{"formula": "Ti₄Cr", "sg": "I4/m", "case": "+3% biaxial strain in the (001) plane, other dimensions held", "xc": "CHGNet 0.3.0 (machine-learned potential)", "lowest optical phonon at the zone centre (negative if imaginary) [cm⁻¹]": 81.75}
{"formula": "ScGe₂ (scandium digermanide)", "sg": "Cmcm", "xc": "HSE12s", "volume [Å³ per atom]": 18.3}
{"formula": "NiTi martensite", "case": "-2% uniaxial strain along [100]", "xc": "HSE", "density of states within about 0.2 eV of the Fermi level [states/eV per atom]": 0.237, "mean Fermi velocity [10⁵ m/s]": 4.002, "energy relative to the unstrained cell [meV/atom]": 3.064, "uniaxial stress, positive in tension [GPa]": -3.928}
{"formula": "MgBe₇S₅Se₃", "sg": "P3m1", "xc": "r2SCAN0+SOC", "calculated band gap [eV]": 4.20}
{"formula": "VAs₄", "sg": "C2/c", "xc": "GGA-PBEsol", "elastic Debye temperature [K]": 372.8}
{"formula": "ZnAl₂SnP₄", "sg": "I4̄2m", "xc": "HSE", "calculated band gap [eV]": 2.05}
{"formula": "TiHfCAs", "sg": "P6̄m2", "xc": "PET-OMat-S (machine-learned potential)", "remark": "without LO-TO splitting", "top optical phonon [cm⁻¹]": 544}
{"formula": "Ba₂ZnH₆", "sg": "P3̄m1", "case": "-1.2% biaxial strain in the (0001) plane", "xc": "r²SCAN", "lowest optical phonon at the zone centre (negative if imaginary) [cm⁻¹]": 97.89, "mean electronic relative permittivity": 5.307, "long-wavelength refractive index (mean over directions)": 2.304, "birefringence (extraordinary less ordinary index)": -0.076}
{"formula": "Nb₂Pb", "sg": "I4/mmm", "xc": "DFT-LDA", "remark": "without LO-TO splitting", "top optical phonon [cm⁻¹]": 209}
{"formula": "KCaIrH₆", "sg": "F4̄3m", "xc": "WC", "mean electron mass [electron masses]": 0.59}
{"formula": "Li₂CdTi₆C₃", "sg": "Cm", "xc": "r²SCAN", "spin polarisation near the Fermi level [%]": -20.92, "largest spin moment on one atom [μB]": 0.125}
{"formula": "CaAlBiO", "sg": "P6₃mc", "xc": "HSE", "calculated smallest direct gap [eV]": 1.427}
{"formula": "A15 V3Si", "sg": "Pm-3n", "case": "-0.8% uniaxial strain along [111]", "xc": "r²SCAN", "remark": "without LO-TO splitting", "top optical phonon [cm⁻¹]": 356}
{"formula": "Cs2KNaOAt2", "sg": "Immm", "xc": "AM05", "remark": "doubtful: it includes the strain energy of another functional's geometry", "energy of mixing from Cs2Na2OAt2 and Cs2K2OAt2 in the I4/mmm structure [meV/atom]": -2.727}
{"formula": "HfRhNiCu", "sg": "Pmmm", "case": "-1.6% biaxial strain in the (001) plane", "xc": "PET-OMat-S (machine-learned potential)", "lowest optical phonon at the zone centre (negative if imaginary) [cm⁻¹]": 121.8}
{"formula": "R-niobium pentoxide", "case": "-3% uniaxial strain along [001], other dimensions held", "xc": "GGA-PBEsol", "energy relative to the unstrained cell [meV/atom]": 11.90, "uniaxial stress, positive in tension [GPa]": -9.896}
{"formula": "LuCuSi", "sg": "P6₃mc", "case": "+1% biaxial strain in the (0001) plane", "xc": "HSE", "remark": "without LO-TO splitting", "top optical phonon [cm⁻¹]": 308}
{"formula": "D019 WCo3", "sg": "P63/mmc", "xc": "r²SCAN", "lattice constant a [Å]": 5.053, "lattice constant c [Å]": 4.109, "density [g/cm³]": 13.19, "mean distance to the nearest neighbour [Å]": 2.483, "shortest distance from W to its first shell of neighbours [Å]": 2.527, "longest distance from W to its first shell of neighbours [Å]": 2.539, "experiment": "a = 5.13 Å (hP8)"}
{"formula": "TaPt", "sg": "P4/mmm", "xc": "GGA-PBEsol", "bulk modulus [GPa]": 272}
{"formula": "BeAl2SiAs4", "sg": "I-42m", "xc": "r²SCAN", "energy of formation [eV per atom]": -0.44}
{"formula": "ordered Hg₀.₈Cd₀.₂Se₀.₂Te₀.₈", "sg": "R3m", "xc": "r2SCAN+D3(BJ)-ATM", "calculated band gap [eV]": 0.00}
{"formula": "Mg2Zn3Al", "sg": "R-3m", "case": "+1.6% biaxial strain in the (0001) plane, other dimensions held", "xc": "r²SCAN", "remark": "without LO-TO splitting", "top optical phonon [cm⁻¹]": 342}
{"formula": "ordered MgSe₀.₅Te₀.₅", "sg": "P3m1", "xc": "rMS-RPBEl", "volume [Å³ per atom]": 31.0}
{"formula": "ordered Hf₀.₅Zr₀.₅CoAs", "sg": "P4̄m2", "xc": "PET-OMat-S (machine-learned potential)", "remark": "without LO-TO splitting", "top optical phonon [cm⁻¹]": 263}
{"formula": "KAuO2", "sg": "Cmcm", "case": "+0.75% biaxial strain in the (001) plane", "xc": "r²SCAN", "lattice constant a [Å]": 4.263, "lattice constant b [Å]": 12.08, "lattice constant c [Å]": 5.997, "density [g/cm³]": 5.764, "mean distance to the nearest neighbour [Å]": 2.177, "shortest distance from O to its first shell of neighbours [Å]": 2.006, "experiment": "unstrained KAuO2 (Pmmm): density = 7.06 g/cm³ (X-ray powder diffraction)"}
{"formula": "Sc₄AsSe₃", "sg": "Cmmm", "case": "+1% biaxial strain in the (001) plane", "xc": "r²SCAN", "longest distance from Se to its first shell of neighbours [Å]": 2.862, "strain normal to the (001) plane [%]": -0.712}
{"formula": "SrCaMn4P4", "sg": "Cmmm", "xc": "PBEsol+SOC", "density of states within about 0.4 eV of the Fermi level [states/eV per atom]": 0.758, "largest spin moment on one atom [μB]": 1.239, "largest orbital moment on one atom, in size [μB]": 0.015, "energy of mixing from CaMn2P2 and SrMn2P2 in the I4/mmm structure [meV/atom]": 19.19}
{"formula": "Ag₂In", "sg": "Cmcm", "case": "+1.5% biaxial strain in the (001) plane", "xc": "HISS", "remark": "doubtful", "energy relative to the unstrained cell [meV/atom]": 3.444}
{"formula": "ordered In₀.₅Al₀.₅P₀.₂₅As₀.₇₅", "sg": "P4̄m2", "case": "+2% biaxial strain in the (110) plane", "xc": "PBEsol+D4", "remark": "without LO-TO splitting", "top optical phonon [cm⁻¹]": 369}
{"formula": "NbPtGe", "sg": "P2₁/m", "xc": "GGA-PBEsol", "density of states within about 0.2 eV of the Fermi level [states/eV per atom]": 0.416, "shear modulus (Hill average) [GPa]": 74.50, "Young's modulus (Hill average) [GPa]": 198.2, "Poisson's ratio (Hill average)": 0.330, "longitudinal speed of sound in a polycrystal [km/s]": 4.831, "transverse speed of sound in a polycrystal [km/s]": 2.433}
{"formula": "monoclinic AlNbO4", "sg": "C2/m", "case": "+2% biaxial strain in the (001) plane", "xc": "DFT-LDA", "calculated band gap [eV]": 3.40}
{"formula": "CaZnN", "sg": "P4₂/mmc", "xc": "GGA-PBEsol", "density of states within about 0.2 eV of the Fermi level [states/eV per atom]": 0.417, "shear modulus (Hill average) [GPa]": 46.49, "Young's modulus (Hill average) [GPa]": 116.6, "elastic constant C11 [GPa]": 171.1, "elastic constant C12 [GPa]": 62.40, "elastic constant C13 [GPa]": 39.81}